Relaxed structures from a DFT study of these cases:
- B on Si's site with added H near the interface of SiO2 on Si(001)
- B on Si's site near the interface of SiO2 on Si(001)

They can include metastable forms and reference structures, such as a clean host or a free molecule. Learned potentials proposed many of the starting structures, and made any amorphous part.

A periodic cell (BH6O86Si165, net moment 1 μB), relaxed in r2SCAN:
258
Lattice="12.1738 0 0 0 12.1738 0 -0.3008 0.1299 29.8115" pbc="T T T"
O 5.99 6.059 0.104
Si 9.364 11.244 0.108
O 3.822 1.384 0.205
Si 2.473 8.945 0.396
Si 2.271 0.923 0.534
O 10.424 10.081 0.464
Si 4.502 5.543 0.64
Si 11.736 7.674 0.616
Si 7.122 10.557 0.626
Si 5.299 1.919 0.695
Si 11.918 3.901 0.722
Si 7.475 6.605 0.678
Si 9.572 3.276 0.885
O 9.891 0.295 1.01
Si 2.334 10.977 1.67
Si 3.529 7.333 1.814
Si 6.124 0.074 1.917
Si 1.127 2.43 1.944
Si 7.215 8.581 1.928
Si 10.917 9.426 1.91
Si 8.427 4.952 2.036
Si 12.112 5.863 1.967
Si 4.833 3.728 2.072
Si 9.673 1.389 2.212
Si 0.525 10.411 3.149
Si 4.184 11.553 3.137
Si 1.775 6.633 3.246
Si 5.336 8 3.232
Si 2.928 3.133 3.311
Si 9.053 9.086 3.322
Si 7.816 0.682 3.425
Si 11.594 1.776 3.442
Si 6.656 4.272 3.41
Si 10.264 5.548 3.378
Si 1.133 8.542 4.527
Si 3.556 1.211 4.553
Si 6.004 6.171 4.633
Si 4.761 9.795 4.618
Si 10.891 3.672 4.686
Si 2.374 4.912 4.714
Si 9.665 7.336 4.75
Si 8.455 10.955 4.658
Si -0.035 12.101 4.71
Si 7.216 2.469 4.786
Si 1.792 0.599 6.008
Si 5.34 1.82 6.014
Si 0.534 4.297 6.041
Si 4.212 5.522 6.028
Si 7.813 6.726 6.047
Si 11.535 7.962 6.008
Si 2.936 9.148 5.958
Si 6.606 10.359 5.996
Si 10.277 11.546 6.033
Si 9.079 3.063 6.068
Si 9.688 1.218 7.381
Si 1.159 2.444 7.36
Si 4.788 3.668 7.367
Si 8.442 4.894 7.4
Si -0.063 6.127 7.383
Si 3.57 7.347 7.363
Si 7.216 8.552 7.393
Si 10.893 9.747 7.407
Si 2.368 10.955 7.37
Si 5.991 12.177 7.37
Si 7.838 0.62 8.707
Si 11.509 1.846 8.732
Si 2.975 3.068 8.73
Si 6.613 4.261 8.74
Si 10.28 5.512 8.74
Si 1.763 6.713 8.74
Si 5.392 7.94 8.742
Si 0.544 10.384 8.748
Si 4.179 11.553 8.746
Si 9.055 9.131 8.754
Si -0.06 0.044 10.107
Si 3.584 1.237 10.082
Si 7.254 2.437 10.082
Si 10.911 3.681 10.095
Si 2.383 4.883 10.104
Si 5.987 6.095 10.092
Si 9.647 7.296 10.124
Si 1.135 8.538 10.084
Si 4.787 9.745 10.123
Si 8.444 10.982 10.078
Si 5.432 1.818 11.428
Si 9.073 3.08 11.443
Si 11.493 7.916 11.447
Si 6.623 10.39 11.449
Si 10.264 11.61 11.432
Si 1.765 0.659 11.466
Si 0.578 4.258 11.469
Si 4.191 5.487 11.494
Si 7.8 6.684 11.469
Si 2.951 9.099 11.459
Si 2.362 10.962 12.745
Si 9.691 1.276 12.806
Si 4.856 3.63 12.796
Si 8.416 4.855 12.85
Si -0.016 6.091 12.8
Si 7.187 8.545 12.774
Si 10.841 9.759 12.751
Si 6.037 12.21 12.837
Si 1.203 2.469 12.898
Si 3.532 7.29 12.88
Si 0.521 10.344 14.048
Si 10.312 5.514 14.089
Si 8.995 9.19 14.104
Si 4.168 11.546 14.12
Si 7.873 0.73 14.194
Si 11.501 1.862 14.214
Si 3.119 3.004 14.223
Si 5.374 7.982 14.165
Si 6.598 4.217 14.263
Si 1.736 6.614 14.307
Si 9.725 7.374 15.381
Si -0.102 12.114 15.448
Si 10.74 3.695 15.47
Si 6.013 6.169 15.464
Si 1.131 8.572 15.475
Si 8.413 11.033 15.475
Si 3.612 1.105 15.592
Si 4.787 9.793 15.561
Si 2.592 4.79 15.665
Si 7.155 2.391 15.763
Si 7.962 6.609 16.648
O 1.722 3.773 16.683
Si 1.785 0.176 16.795
Si 11.367 8.328 16.753
Si 2.834 9.418 16.838
Si 6.46 10.932 16.788
Si 10.342 11.274 16.791
Si 8.874 3.584 16.9
Si 5.536 1.044 16.996
Si 4.365 5.619 17.021
O 8.309 5.099 17.183
O 10.806 9.769 17.291
O 2.315 10.887 17.353
H 4.87 4.418 17.759
B 1.213 3.911 17.941
O 7.837 7.666 17.883
H 10.116 12.108 17.999
O 1.262 0.963 18.122
O 11.725 7.489 18.089
O 0.615 5.081 18.208
O 3.071 8.47 18.169
O 6.889 10.189 18.204
O 9.303 3.145 18.42
Si 4.144 7.34 18.661
Si 7.033 8.696 18.825
Si 11.864 6.161 18.966
O 5.538 8.11 18.997
Si 1.613 2.245 19.063
O 10.391 5.541 19.145
Si 4.637 1.342 19.216
O 3.235 2.183 19.304
Si 9.674 4.172 19.63
O 4.373 12.009 19.823
O 3.707 6.69 20.096
O 5.674 2.124 20.188
O 7.867 8.805 20.205
O 0.49 6.533 20.292
O 8.361 4.611 20.431
O 0.792 2.004 20.461
O 10.756 3.416 20.529
H 2.126 11.064 20.556
O 6.035 5.708 20.812
Si 3.463 11.411 21.045
O 8.029 1.488 21.108
O 8.724 11.146 21.1
O 10.61 0.864 21.159
Si 11.546 2.199 21.207
Si 4.657 6.358 21.378
Si 6.57 2.034 21.53
Si 7.244 4.927 21.533
Si 8.101 9.714 21.524
H 2.087 8.652 21.576
Si 9.124 0.431 21.653
O 4.109 10.069 21.689
Si 0.546 7.011 21.817
O 11.318 7.764 22.093
O 3.35 0.358 22.205
O 6.721 3.521 22.151
O 5.053 7.7 22.181
O 1.835 7.926 22.15
O 6.661 9.868 22.234
O 3.95 5.251 22.321
O 5.864 1.077 22.643
O 9.131 9.065 22.573
Si 5.202 9.258 22.562
O 11.774 2.65 22.746
O 0.665 5.684 22.725
O 7.779 5.855 22.751
Si 4.337 1.146 23.21
O 3.889 2.691 23.163
O 9.966 4.58 23.213
O 9.024 0.473 23.269
Si 10.352 8.285 23.264
Si 3.84 4.238 23.577
Si 10.974 3.499 23.871
Si 8.946 5.661 23.857
O 9.73 7.049 24.114
Si 1.028 5.28 24.239
O 4.993 9.438 24.168
O 2.414 4.478 24.289
O 11.245 9.192 24.273
O 11.29 0.239 24.475
Si 9.827 0.91 24.591
O 4.238 0.459 24.681
O 10.04 2.504 24.733
O 5.006 4.52 24.673
O -0.129 4.283 24.797
O 1.686 11.999 24.974
O 1.11 6.632 25.099
O 4.806 7.062 25.108
O 8.362 5.119 25.254
Si 5.435 8.514 25.43
O 7.061 8.498 25.598
Si 0.212 12.173 25.624
Si 3.081 0.113 25.762
Si 4.923 5.633 25.846
O 9.041 0.42 25.89
Si 11.164 9.404 25.885
O 9.573 9.441 26.156
O -0.255 10.777 26.341
Si 1.105 7.386 26.523
O 2.252 8.53 26.504
O 0.308 1.343 26.565
Si 8.048 9.265 26.64
O 2.906 1.41 26.727
Si 7.729 5.079 26.733
O 6.256 5.741 26.744
O 11.857 8.158 26.674
O 3.307 11.016 26.731
O 3.642 5.296 26.753
O 7.421 10.748 26.834
O 4.815 8.983 26.855
O 7.449 3.556 27.178
Si 3.323 9.485 27.247
Si 8.256 12.089 27.185
Si 1.555 1.947 27.454
O 1.745 3.568 27.609
O 8.718 5.88 27.743
O 1.379 6.236 27.654
O 7.255 1.038 27.752
Si 2.471 5.024 27.822
O 8.13 8.462 28.039
Si 7.282 2.519 28.397
O 9.312 11.729 28.355
Si 8.733 7.145 28.789
O 3.033 9.38 28.838
O 1.274 1.223 28.879
H -0.158 4.264 29.123
O 5.894 2.619 29.242
H 6.032 10.472 29.195
O 8.565 2.79 29.336
O 3.182 5.135 29.274
O 10.269 7.422 29.305
O 0.676 8.457 29.802

A periodic cell (BH6O86Si165, net moment 1 μB), relaxed in r2SCAN:
258
Lattice="12.1738 0 0 0 12.1738 0 -0.3008 0.1299 29.8115" pbc="T T T"
O 0.965 8.317 0.004
O 5.971 6.06 0.104
Si 9.351 11.238 0.117
O 3.807 1.377 0.217
Si 2.46 8.94 0.406
Si 2.256 0.912 0.542
O 10.405 10.072 0.482
Si 4.483 5.54 0.641
Si 11.726 7.667 0.635
Si 7.106 10.555 0.631
Si 5.287 1.909 0.699
Si 11.9 3.897 0.734
Si 7.459 6.606 0.672
Si 9.553 3.27 0.896
O 9.871 0.287 1.025
Si 2.314 10.971 1.685
Si 3.511 7.327 1.826
Si 6.105 0.067 1.929
Si 7.196 8.577 1.934
Si 10.899 9.419 1.927
Si 1.106 2.421 1.951
Si 8.405 4.952 2.037
Si 12.093 5.856 1.987
Si 4.815 3.724 2.072
Si 9.651 1.383 2.226
Si 5.316 7.997 3.244
Si 0.502 10.409 3.167
Si 4.162 11.549 3.152
Si 2.909 3.129 3.317
Si 1.755 6.63 3.262
Si 9.029 9.082 3.336
Si 7.793 0.678 3.441
Si 6.633 4.272 3.416
Si 10.237 5.544 3.391
Si 11.57 1.773 3.455
Si 1.108 8.539 4.545
Si 3.529 1.209 4.567
Si 5.976 6.166 4.647
Si 4.736 9.791 4.634
Si 10.86 3.668 4.7
Si 2.348 4.905 4.726
Si 8.426 10.95 4.678
Si 12.108 12.1 4.73
Si 7.187 2.469 4.797
Si 9.634 7.331 4.766
Si 1.762 0.6 6.025
Si 5.311 1.821 6.03
Si 4.182 5.518 6.044
Si 11.504 7.961 6.024
Si 2.909 9.147 5.976
Si 6.576 10.356 6.019
Si 9.046 3.062 6.087
Si 0.503 4.296 6.054
Si 7.781 6.723 6.066
Si 10.242 11.549 6.057
Si 9.644 1.22 7.411
Si 1.121 2.444 7.377
Si 4.751 3.665 7.389
Si 8.404 4.891 7.424
Si 12.077 6.125 7.398
Si 3.538 7.342 7.381
Si 7.18 8.544 7.417
Si 10.859 9.745 7.425
Si 2.336 10.955 7.388
Si 5.958 12.179 7.39
Si 7.791 0.629 8.745
Si 11.471 1.848 8.754
Si 2.932 3.068 8.752
Si 6.57 4.262 8.767
Si 10.245 5.513 8.758
Si 1.727 6.714 8.757
Si 5.354 7.93 8.77
Si 9.02 9.129 8.775
Si 0.509 10.384 8.767
Si 4.144 11.558 8.765
Si -0.1 0.044 10.128
Si 3.533 1.236 10.107
Si 7.19 2.448 10.128
Si 10.872 3.685 10.118
Si 2.34 4.887 10.126
Si 5.941 6.085 10.134
Si 9.61 7.294 10.148
Si 1.096 8.537 10.103
Si 4.747 9.745 10.136
Si 8.404 10.98 10.099
Si 1.718 0.655 11.499
Si 5.349 1.845 11.477
Si 9.029 3.092 11.466
Si 0.538 4.266 11.495
Si 4.131 5.487 11.538
Si 7.764 6.681 11.499
Si 11.457 7.912 11.471
Si 2.91 9.109 11.474
Si 6.58 10.386 11.464
Si 10.227 11.604 11.452
Si 9.641 1.276 12.81
Si -0.052 6.095 12.837
Si 7.144 8.544 12.799
Si 10.802 9.752 12.776
Si 2.303 10.95 12.78
Si 5.97 12.209 12.836
Si 1.156 2.473 12.922
Si 4.744 3.639 12.888
Si 8.382 4.859 12.892
Si 3.479 7.314 12.902
Si 10.288 5.517 14.146
Si 8.956 9.183 14.125
Si 0.468 10.319 14.1
Si 4.118 11.536 14.138
Si 7.806 0.733 14.168
Si 11.452 1.87 14.212
Si 5.329 7.979 14.187
Si 6.54 4.224 14.284
Si 1.699 6.648 14.339
Si 2.994 3.016 14.358
Si 9.69 7.385 15.435
Si 8.353 11.051 15.445
Si -0.139 12.134 15.444
Si 10.742 3.686 15.518
Si 5.967 6.17 15.496
Si 3.574 1.082 15.627
Si 1.04 8.555 15.576
Si 4.735 9.784 15.584
Si 7.107 2.379 15.744
Si 2.429 4.846 15.756
Si 7.923 6.583 16.67
Si 1.747 0.145 16.805
Si 6.429 10.916 16.784
Si 10.256 11.387 16.759
Si 8.826 3.543 16.893
Si 11.243 8.422 16.874
Si 2.787 9.398 16.874
Si 5.521 1.025 16.998
Si 4.317 5.596 17.034
O 8.246 5.055 17.167
O 10.699 9.899 17.292
B 1.242 4.541 17.39
O 2.264 10.867 17.389
O 0.526 5.671 17.621
H 4.82 4.398 17.777
H 10.009 0.089 17.935
O 7.826 7.619 17.928
O 1.236 0.957 18.122
O 3.043 8.452 18.206
O 6.896 10.166 18.185
O 1.274 3.573 18.342
O 11.396 7.734 18.345
O 9.188 3.061 18.418
Si 4.135 7.328 18.672
Si 11.761 6.246 18.82
Si 7.025 8.684 18.831
O 10.417 5.378 18.909
O 5.523 8.111 18.989
Si 1.661 2.181 19.073
Si 4.666 1.303 19.219
O 3.261 2.145 19.307
Si 9.671 4.107 19.569
O 4.396 11.976 19.819
O 3.719 6.724 20.15
O 5.698 2.094 20.186
O 0.411 6.263 20.188
O 7.837 8.812 20.218
O 0.818 2.014 20.447
O 8.429 4.664 20.416
O 10.743 3.369 20.487
H 2.162 11.028 20.579
O 6.081 5.717 20.785
O 8.067 1.478 21.095
H 2.412 7.919 21.092
O 8.74 11.136 21.123
Si 3.498 11.375 21.057
O 10.647 0.837 21.158
Si 11.562 2.186 21.185
Si 4.721 6.351 21.394
Si 6.608 2.02 21.519
Si 7.292 4.93 21.509
Si 8.131 9.697 21.54
Si 9.156 0.421 21.657
Si 0.533 6.912 21.66
O 1.7 8.022 21.733
O 4.204 10.066 21.692
O 6.764 3.519 22.107
O 11.313 7.62 22.051
O 3.399 0.342 22.205
O 5.094 7.686 22.214
O 4.018 5.234 22.323
O 6.729 9.832 22.324
O 9.2 9.023 22.527
O 5.912 1.075 22.649
O 0.789 5.657 22.648
Si 5.25 9.248 22.6
O 11.796 2.656 22.716
O 7.793 5.844 22.752
Si 4.381 1.129 23.212
O 3.934 2.676 23.164
O 9.976 4.564 23.203
Si 10.397 8.219 23.224
O 9.051 0.496 23.273
Si 3.893 4.221 23.581
Si 11.01 3.503 23.85
Si 8.958 5.641 23.859
O 9.745 7.026 24.116
Si 1.089 5.288 24.182
O 11.3 9.132 24.219
O 4.993 9.422 24.199
O 2.467 4.475 24.285
O 11.322 0.226 24.454
Si 9.869 0.915 24.593
O 4.274 0.449 24.687
O 10.107 2.506 24.741
O -0.084 4.312 24.744
O 5.055 4.505 24.679
O 1.165 6.65 25.032
O 1.722 11.983 24.958
O 4.803 7.044 25.133
O 8.377 5.098 25.258
Si 5.441 8.494 25.456
O 7.069 8.477 25.602
Si 0.244 12.143 25.599
Si 11.191 9.364 25.829
Si 3.11 12.269 25.76
O 9.089 0.431 25.9
Si 4.946 5.611 25.859
O 9.598 9.414 26.093
O -0.226 10.735 26.291
Si 1.13 7.364 26.478
O 2.27 8.514 26.503
O 0.33 1.303 26.557
O 11.873 8.12 26.631
Si 8.081 9.253 26.613
O 2.925 1.385 26.733
Si 7.746 5.065 26.739
O 3.33 10.996 26.728
O 3.675 5.238 26.764
O 6.279 5.74 26.753
O 7.463 10.741 26.802
O 4.828 8.96 26.886
O 7.452 3.545 27.184
Si 8.283 12.084 27.178
Si 3.333 9.47 27.258
Si 1.567 1.915 27.454
O 1.751 3.536 27.612
O 1.388 6.198 27.594
O 7.268 1.025 27.739
Si 2.477 4.993 27.811
O 8.732 5.867 27.751
O 8.172 8.464 28.02
Si 7.278 2.501 28.397
O 9.317 11.72 28.366
Si 8.736 7.141 28.787
O 3.018 9.376 28.846
O 1.271 1.199 28.881
H -0.172 4.266 29.137
O 5.886 2.59 29.238
H 6.02 10.471 29.197
O 8.553 2.777 29.347
O 3.16 5.139 29.275
O 10.265 7.41 29.321

A periodic cell (BH6O86Si165, charge +1), relaxed in r2SCAN:
258
Lattice="12.1738 0 0 0 12.1738 0 -0.3008 0.1299 29.8115" pbc="T T T"
O 0.987 8.33 -0.002
O 5.997 6.062 0.107
Si 9.377 11.248 0.105
O 3.83 1.388 0.217
Si 2.482 8.949 0.402
Si 2.278 0.927 0.536
O 10.435 10.084 0.467
Si 4.509 5.546 0.64
Si 11.746 7.675 0.618
Si 7.133 10.562 0.622
Si 5.308 1.922 0.698
Si 11.927 3.904 0.726
Si 7.484 6.61 0.671
Si 9.58 3.28 0.886
O 9.902 0.295 1.015
Si 2.342 10.981 1.677
Si 3.539 7.336 1.82
Si 6.133 0.074 1.919
Si 1.134 2.433 1.949
Si 7.224 8.585 1.925
Si 10.926 9.428 1.911
Si 8.436 4.958 2.034
Si 12.123 5.867 1.972
Si 4.842 3.733 2.076
Si 9.681 1.391 2.212
Si 4.193 11.555 3.139
Si 5.347 8.004 3.233
Si 0.534 10.412 3.153
Si 2.938 3.136 3.314
Si 1.785 6.635 3.251
Si 9.06 9.089 3.321
Si 7.824 0.684 3.427
Si 11.601 1.778 3.445
Si 6.667 4.276 3.41
Si 10.272 5.55 3.379
Si 1.145 8.544 4.533
Si 3.566 1.213 4.557
Si 6.014 6.176 4.636
Si 4.771 9.797 4.621
Si 10.898 3.675 4.688
Si 2.382 4.914 4.718
Si 9.673 7.34 4.75
Si 8.463 10.956 4.66
Si -0.027 12.102 4.713
Si 7.225 2.472 4.786
Si 1.8 0.6 6.01
Si 5.351 1.823 6.017
Si 0.542 4.298 6.043
Si 4.223 5.524 6.029
Si 11.543 7.964 6.008
Si 2.949 9.15 5.963
Si 6.616 10.361 5.999
Si 10.284 11.547 6.035
Si 9.087 3.064 6.069
Si 7.824 6.73 6.05
Si 9.695 1.219 7.382
Si 1.165 2.445 7.361
Si 4.796 3.67 7.369
Si 8.45 4.896 7.402
Si -0.056 6.13 7.382
Si 3.584 7.346 7.369
Si 7.226 8.556 7.4
Si 10.901 9.748 7.409
Si 2.377 10.958 7.372
Si 6 12.178 7.373
Si 7.849 0.619 8.71
Si 11.515 1.846 8.732
Si 2.983 3.067 8.73
Si 6.622 4.264 8.744
Si 10.287 5.514 8.739
Si 1.77 6.717 8.739
Si 0.551 10.386 8.748
Si 4.188 11.553 8.747
Si 5.407 7.939 8.752
Si 9.066 9.134 8.762
Si -0.052 0.046 10.107
Si 3.592 1.236 10.083
Si 7.255 2.436 10.081
Si 10.919 3.684 10.091
Si 2.391 4.887 10.098
Si 6.001 6.087 10.108
Si 9.656 7.296 10.129
Si 1.144 8.542 10.083
Si 4.792 9.744 10.125
Si 8.449 10.987 10.088
Si 5.439 1.816 11.431
Si 9.082 3.082 11.441
Si 11.5 7.923 11.444
Si 10.281 11.607 11.441
Si 1.774 0.652 11.466
Si 0.586 4.259 11.461
Si 4.192 5.491 11.497
Si 7.818 6.693 11.491
Si 2.955 9.104 11.46
Si 6.627 10.384 11.451
Si 9.67 1.278 12.806
Si 4.85 3.629 12.79
Si 0.008 6.098 12.784
Si 7.185 8.547 12.792
Si 10.845 9.756 12.762
Si 2.362 10.96 12.755
Si 6.032 12.2 12.835
Si 1.223 2.475 12.884
Si 8.399 4.826 12.868
Si 3.532 7.297 12.88
Si 10.336 5.553 14.089
Si 8.994 9.197 14.114
Si 0.523 10.335 14.06
Si 4.168 11.544 14.127
Si 7.863 0.719 14.197
Si 11.536 1.835 14.206
Si 3.126 3.001 14.229
Si 5.364 7.987 14.177
Si 6.569 4.228 14.276
Si 1.739 6.624 14.311
Si 10.607 3.643 15.351
Si 9.705 7.381 15.407
Si 5.974 6.174 15.487
Si 1.123 8.567 15.499
Si 8.407 11.034 15.494
Si -0.105 12.097 15.466
Si 3.617 1.104 15.594
Si 4.778 9.794 15.574
Si 7.115 2.38 15.741
Si 2.567 4.783 15.661
O 1.624 3.766 16.615
Si 7.93 6.614 16.66
Si 1.79 0.179 16.805
Si 11.357 8.33 16.783
Si 6.449 10.931 16.804
Si 10.331 11.279 16.814
Si 8.818 3.577 16.911
Si 2.829 9.418 16.856
Si 5.525 1.039 17.022
Si 4.328 5.604 17.051
O 8.269 5.09 17.168
O 10.796 9.774 17.305
O 2.309 10.89 17.361
H 4.852 4.402 17.772
B 1.124 3.902 17.884
O 7.838 7.668 17.895
H 10.114 12.119 18.019
O 1.258 0.981 18.114
O 0.429 5.029 18.093
O 11.694 7.493 18.125
O 3.068 8.47 18.185
O 6.881 10.186 18.214
O 9.287 3.134 18.405
Si 4.138 7.342 18.686
Si 7.033 8.698 18.844
Si 11.775 6.124 18.949
Si 1.595 2.274 19.048
O 5.541 8.097 18.999
O 10.28 5.561 19.124
Si 4.605 1.368 19.234
O 3.22 2.244 19.27
Si 9.63 4.165 19.631
O 4.311 12.042 19.818
O 3.69 6.739 20.145
O 5.652 2.141 20.196
O 7.864 8.815 20.218
O 0.439 6.369 20.276
O 0.78 2.036 20.442
O 8.307 4.556 20.428
O 10.754 3.444 20.499
H 2.112 11.03 20.585
O 6.021 5.711 20.817
O 10.593 0.896 21.138
O 8.011 1.504 21.108
O 8.713 11.167 21.097
Si 3.439 11.409 21.063
Si 11.535 2.224 21.196
H 2.376 8.051 21.189
Si 4.666 6.368 21.414
Si 6.549 2.034 21.541
Si 7.219 4.913 21.549
Si 8.12 9.726 21.538
Si 9.114 0.451 21.651
O 4.177 10.107 21.681
Si 0.529 6.974 21.763
O 1.724 8.05 21.896
O 11.299 7.688 22.093
O 3.325 0.366 22.216
O 6.683 3.518 22.175
O 5.049 7.718 22.203
O 3.95 5.265 22.348
O 6.7 9.851 22.284
O 5.848 1.06 22.636
O 9.182 9.088 22.554
Si 5.221 9.279 22.586
O 11.767 2.677 22.729
O 0.733 5.69 22.719
O 7.772 5.851 22.746
Si 4.324 1.143 23.218
O 3.897 2.695 23.169
O 9.968 4.602 23.207
O 9.029 0.496 23.266
Si 10.367 8.271 23.262
Si 3.848 4.237 23.6
Si 10.976 3.521 23.866
Si 8.937 5.669 23.859
O 9.699 7.065 24.122
Si 1.05 5.291 24.242
O 4.991 9.451 24.187
O 2.426 4.473 24.318
O 11.28 9.164 24.263
O 11.298 0.255 24.471
Si 9.836 0.927 24.59
O 4.241 0.461 24.689
O 10.049 2.522 24.729
O 5.019 4.525 24.687
O -0.124 4.306 24.787
O 1.693 12.005 24.977
O 1.13 6.646 25.098
O 4.811 7.068 25.119
O 8.355 5.115 25.251
Si 5.44 8.521 25.443
O 7.066 8.502 25.601
Si 0.217 12.177 25.621
Si 3.084 0.115 25.771
O 9.05 0.437 25.889
Si 4.932 5.64 25.86
Si 11.178 9.399 25.873
O 9.584 9.443 26.128
O -0.25 10.777 26.327
Si 1.114 7.39 26.528
O 2.26 8.533 26.519
O 0.311 1.344 26.57
Si 8.064 9.27 26.63
O 2.911 1.413 26.735
Si 7.735 5.081 26.736
O 11.863 8.159 26.678
O 3.312 11.02 26.741
O 3.653 5.299 26.767
O 6.265 5.75 26.757
O 7.44 10.753 26.831
O 4.824 8.987 26.871
O 7.455 3.558 27.183
Si 8.27 12.095 27.183
Si 3.332 9.491 27.258
Si 1.558 1.949 27.457
O 1.749 3.57 27.616
O 8.731 5.88 27.74
O 1.381 6.235 27.656
O 7.266 1.038 27.759
Si 2.475 5.026 27.827
O 8.158 8.47 28.032
Si 7.29 2.52 28.399
O 9.327 11.735 28.354
Si 8.746 7.149 28.781
O 1.279 1.228 28.886
O 3.044 9.388 28.851
H -0.145 4.268 29.129
O 5.904 2.621 29.248
H 6.039 10.476 29.195
O 8.573 2.794 29.34
O 3.181 5.139 29.284
O 10.279 7.418 29.311
